Task: estimate the HSE06 result for a Sn_Al center in tetragonal Pt₃Al [P4/mbm] (1 in 8) (remark: doubtful: it includes the strain energy of another functional's geometry).
Answer: substitutional energy 1.5 eV

Task: estimate the vdW-DF2 result for an Yᵢ⁰ center in orthorhombic S1 Sb3 Y4 [Cmmm] (32-atom cell).
Answer: density of states within about 0.4 eV of the Fermi energy 0.395 states/eV per atom

Q: What does HSE06 give for the (010) surface of FeIr5 [Cm] (8.1 Å film)?
A: The computed E_gap is 0.0 eV.

Q: What does r2SCAN give for a Pb_Fe center in rhombohedral Cs4 F12 Fe2 K1 Li1 [R3̄m] (1 in 4)?
A: The cell length a is 6.394 Å, the cell parameter along the c axis is 31.50 Å, the mean dopant-site bond length (CN = 6) is 2.228 Å and the change in cell volume per atom is 3.909 %.

Q: What does HISS give for the tetragonal Al4 Rh1 Ru3 (100) surface [I4/mmm] (10.5 Å film) (remark: doubtful: it includes the strain energy of another functional's geometry)?
A: The E_surf is 2.6 J/m^2.

Q: What does LDA give for YCu4AlGa [I-4m2]?
A: The density of states within about 0.4 eV of the Fermi energy is 0.347 states/eV per atom.

Q: What does r2SCAN+D3(BJ)-ATM+SOC give for a V_N⁰ center in tetragonal La1 N2 Rh2 Sr1 [P4̄m2] (24-atom cell)?
A: The density of states within about 0.4 eV of the Fermi energy is 0.565 states/eV per atom.

Q: What does vdW-DF2 give for the orthorhombic Ga3 Mg2 Ni1 (010) surface [Cmcm] (12.7 Å film)?
A: The WF is 4.2 eV.

Task: estimate the PET-OMAD-S (machine-learned potential) result for rhombohedral Au1 V6 [R3̄].
Answer: formation energy per atom 0.0 eV per atom

Q: What does SevenNet-0 (machine-learned potential) give for orthorhombic Au4 Ba3 Cd4 [Immm]?
A: The shear modulus (VRH average) is 11.15 GPa, the E_Hill is 30.57 GPa, the highest Γ-point phonon frequency of the simulation cell is 97.93 1/cm, the Poisson's ratio (Hill) is 0.371, the longitudinal wave velocity of the polycrystalline aggregate is 2.489 km s⁻¹ and the transverse elastic wave velocity in the polycrystal is 1.127 km s⁻¹.

Task: estimate the PBEsol+DMFT result for the tetragonal Fe2 Pd1 Pt1 (110) surface [P4/mmm] (3.8 Å film).
Answer: computed E_gap 0.0 eV

Task: estimate the PBEsol result for Zr6CuTe2 [P31m].
Answer: density of states within about 0.4 eV of the Fermi energy 0.706 states/eV per atom

Q: What does v2-sregTM give for YPt2Pd [P4/mmm]?
A: The density of states within about 0.4 eV of the Fermi energy is 0.668 states/eV per atom.

Q: What does r2SCAN+D3(BJ) give for rhombohedral Bi1 Hf1 Te1 [R3̄m]?
A: The cell length a is 3.750 Å, the cell parameter along the c axis is 43.73 Å, the theoretical density is 9.636 g/cm^3, the mean nearest-neighbour distance is 2.903 Å and the avg. interlayer spacing is 7.288 Å.

Task: estimate the r2SCAN result for orthorhombic Cu4 Ge1 Se8 Si1 Zn2 [Amm2].
Answer: median optical excitation energy 4.155 eV and ΔH_mix relative to Cu₂ZnGeSe₄ (I4̄2m) and Cu₂ZnSiSe₄ (I4̄2m) 0.899 meV atom⁻¹

Q: What does SevenNet-0 (machine-learned potential) give for a Mg_Zn center (10-fold site) in triclinic Cu2 Zn10 Zr1 [P1̄] (1 in 20)?
A: The substitutional energy is 0.3 eV.

Task: estimate the HSE06 result for I substituting for Te in LiLuSTe [P3m1] (1 in 9).
Answer: computed maximum bandgap in the neighbourhood of the Fermi energy 2.237 eV and largest atomic spin magnetic moment 0.083 Bohr magnetons

Task: estimate the HSE06 result for a Hᵢ⁰ center in orthorhombic Au2 Mg3 Zn2 [Cmmm] (28-atom cell) (remark: doubtful).
Answer: density of states within about 0.4 eV of the Fermi energy 0.219 states/eV per atom

Task: estimate the HISS result for a (001) thin film of thorium nitride (ThN) (about 13 Å thick, with Zr for the outermost Th).
Answer: WF 2.5 eV

Q: What does r2SCAN give for a V_Pt⁰ center (site 2 of 3) in trigonal Mg3 Pt2 Rh1 [P3̄m1] (48-atom cell)?
A: The density of states within about 0.4 eV of the Fermi energy is 0.260 states/eV per atom.

Q: What does r2SCAN give for the orthorhombic Au2 Ba1 Se4 Si1 (001) surface [I222] (12.4 Å film)?
A: The ionization energy is 5.3 eV.

Q: What does RPA@r2SCAN give for Ge3C5 [Cm] (remark: doubtful: the cell and its end members may not have kept one structure)?
A: The mixing energy relative to Ge and C in the P63/mmc structure is 616.6 meV atom⁻¹.

Q: What does r2SCAN+SOC give for the orthorhombic As2 B2 Ga1 Sb1 (100) surface [Imm2] (3.5 Å film)?
A: The E_vac − E_CBM is 3.7 eV.

Q: What does r2SCAN+rVV10 give for S substituting for Se (site 1 of 2) in La8As3PSe4 [R-3m] (1 in 8)?
A: The density of states within about 0.4 eV of the Fermi energy is 0.422 states/eV per atom.

Task: estimate the PET-OMAD-S (machine-learned potential) result for the monoclinic Ag1 Al1 Sr2 (010) surface [P2₁/m] (11.6 Å film).
Answer: E_surf 0.6 J/m^2

Q: What does HSE06 give for a neutral Y-on-Sc antisite in YScIn2N4 [P2/m] (32-atom cell, from the pure elements) (remark: doubtful: it includes the strain energy of another functional's geometry)?
A: The E_form is 0.2 eV.

Task: estimate the r2SCAN result for a free-standing 2D crystal of triclinic cobalt(II) hexafluoroantimonate (CoSb₂F₁₂) [P1̄] (1 layer).
Answer: E_vac − E_CBM 6.4 eV

Task: estimate the LDA result for Cu substituting for Ru (site 2 of 3) in Ru5Rh2Al7 [P2/m] (1 in 10) (remark: doubtful: it includes the strain energy of another functional's geometry).
Answer: substitutional energy 0.2 eV

Q: What does r2SCAN give for the trigonal Ba2 Cd1 O2 S2 Zn1 (112̄0) surface [P3m1] (4.1 Å film)?
A: The E_vac − E_CBM is 1.6 eV.

Task: estimate the r2SCAN result for a V_Si⁰ center in tetragonal Ge1 O4 Si1 [P4̄2₁m] (24-atom cell).
Answer: total spin magnetic moment of the cell 3.993 Bohr magnetons and largest atomic spin magnetic moment 0.571 Bohr magnetons

Task: estimate the r2SCAN result for Cd8Zr3TiO16 [P2].
Answer: volume per atom 14 Å^3/atom

Task: estimate the MS0 result for YAg2Al [Fm-3m] (remark: doubtful: it includes the strain energy of another functional's geometry).
Answer: formation energy per atom -0.4 eV per atom